1. YOs4P12 (Im-3): r2SCAN reflectivity at 450 nm 40 %, reflectivity at 550 nm 41 %, reflectivity at 633 nm 45 %, reflectivity at 650 nm 46 %